formula	symmetry	theory	mean Ba Bader volume [Å^3]	mean Ce Bader volume [Å^3]	mean Cu Bader volume [Å^3]	mean Se Bader volume [Å^3]
tetragonal BaCe2CuSe5 (barium cerium copper selenide)	I4/mcm	r²SCAN+rVV10	26.5	19.5	14.1	29.3